First-principles data

Compound & Symmetry & System & Theory & Remark & ΔE_sub [eV] \\
\hline
BaCaAg₂As₂ & No. 164 & point defect Pb(Ag), 1 out of 8 & HSE06 hybrid DFT & doubtful: it includes the strain energy of another functional's geometry & 1.77 \\
Al₄PAsSb₂ & No. 38 & point defect Se(P), 1 out of 4 & AM05 & doubtful: it includes the strain energy of another functional's geometry & 0.30 \\
BaPdSiGe2 & I4mm & Sn substituting for Ge, 1 in 10 & SevenNet-0 (machine-learned potential) & - & 0.03 \\
WMoS₂Se₂ & No. 31 & vanadium dopant on a tungsten site, 1 out of 4 & MACE-MPA-0 (machine-learned potential) & doubtful: it includes the strain energy of another functional's geometry & -0.08 \\
TiRh₂Sn & No. 139 & point defect Mn(Ti), 1 out of 8 & DFT (PBEsol) & - & 1.47 \\
Cs₂LiAlCl₆ & No. 225 & point defect Cd(Al), 1 out of 4 & DFT (PBEsol) & - & 3.57 \\
yttrium tetraboride & No. 127 & point defect Lu(Y), 1 out of 8 & DFT (PBEsol) & - & 0.37 \\
Cs₂Sr₂AsBi & No. 99 & point defect Sn(Bi), 1 out of 4 & r2SCAN meta-GGA & - & 1.77 \\